Calculated properties

When CoTiSrBa3O8 [Amm2] is calculated with PET-OMat-S (machine-learned potential), the bulk elastic modulus is 90 GPa.
We ran SevenNet-0+D3(BJ) (machine-learned potential) on CdHg5O6 [P-1] and found that its bulk elastic modulus is 47 GPa.